formula; case; theory; remark; transition-state energy relative to that on the clean surface, both referenced to the gas phase [eV]
reaction Si3H8* → SiH3SiHSiH3* + H* on Si-terminated IrSi(011) (axes b < a < c) precovered with 8.9 Cl per nm²; 1.57 nm² cell; r²SCAN+rVV10//rev-vdW-DF2; "the same calculation in rev-vdW-DF2 missed its lab check on clean surfaces' barriers; it binds differently on the clean surface; the clean surface's value is doubtful"; 0.98
the reaction SiCl4* → SiCl3* + Cl* on Si-terminated Mo3Si(110) precovered with 5.9 I per nm²; 1.35 nm² cell; RPBE//rev-vdW-DF2; "the layer rearranges into a higher form than its reference, and a lower one may exist; DFT didn't follow the whole path; the clean surface's value is doubtful"; 3.31